DFT results

rev-vdW-DF2 run on In substitutional at the S site of freestanding single-layer 2H-WS2 (remark: a lower bound, as the guest's own compounds aren't counted; not checked against measurements) finished: formation energy of the neutral defect (W-rich, In from solid In) = 1.95 eV, formation energy of the neutral defect (S-rich, In from solid In) = 3.19 eV
r2SCAN+rVV10 run on Sn-substitutional Ga in freestanding ML 1T-SnS2 (remark: not checked against measurements) finished: neutral defect formation energy (solid gallium and α-tin references) = 1.17 eV
rev-vdW-DF2 run on vanadium on Mo's site in free-standing monolayer 2H-MoTe2 (remark: not checked against measurements) finished: neutral-defect formation energy versus bcc V and bcc Mo = 0.12 eV
hybrid DFT (HSE06) run on nickel adatom on free-standing single-layer phosphorene (remark: a hybrid suits the metal reservoir poorly; not checked against measurements) finished: E^f[D^0] with fcc Ni as the Ni reservoir = 0.68 eV
r2SCAN+rVV10 run on Re substitutional at the Mo site of freestanding single-layer 2H-MoS2 (remark: depends on the cell's size; not checked against measurements) finished: zero-charge defect formation energy, elemental metal reservoirs hcp Re and bcc Mo = 1.94 eV
r2SCAN+rVV10 run on substitutional point defect In_N in an unsupported h-BN monolayer (remark: not checked against measurements) finished: formation energy when neutral (from solid In and N2 gas) = 8.81 eV
rev-vdW-DF2 run on Co substitutional at the Mo site of freestanding single-layer 2H-MoSe2 (remark: a lower bound, as the guest's own compounds aren't counted; not checked against measurements) finished: formation energy of the neutral defect (Mo-rich, Co from hcp Co) = 3.20 eV, formation energy of the neutral defect (Se-rich, Co from hcp Co) = 1.35 eV
r2SCAN+rVV10 run on Pt-substitutional Ni in freestanding ML 1T-PtS2 (remark: not checked against measurements) finished: formation energy when neutral (from fcc Ni and fcc Pt) = 0.47 eV
rev-vdW-DF2 run on Ti on W's site beside a vacancy of Se in free-standing monolayer 2H-WSe2 (remark: not checked against measurements) finished: formation energy when neutral (from hcp Ti, bcc W and solid Se) = 1.92 eV
rev-vdW-DF2 run on H on Se's site in free-standing monolayer PdSe2 (pentagonal) (remark: a lower bound, as the guest's own compounds aren't counted; not checked against measurements) finished: formation energy in charge state 0, Se-rich conditions, with H in equilibrium with H2 gas = 2.07 eV, formation energy in charge state 0, Pd-rich conditions, with H in equilibrium with H2 gas = 1.88 eV
rev-vdW-DF2 run on V_Hf defect in a suspended 1T-HfS2 monolayer (remark: depends on the cell's size; not checked against measurements) finished: neutral formation energy referenced to hcp Hf = 7.17 eV, ΔEf, neutral charge state, Hf-rich conditions = 7.17 eV, ΔEf, neutral charge state, S-rich conditions = 2.45 eV
rev-vdW-DF2 run on free-standing InSe monolayer with Na at the In site (remark: the same atoms are lower as another defect; a lower bound, as the guest's own compounds aren't counted; not checked against measurements) finished: E_f (q = 0, In-rich, μ_Na = μ(bcc Na)) = 0.71 eV, E_f (q = 0, Se-rich, μ_Na = μ(bcc Na)) = -0.18 eV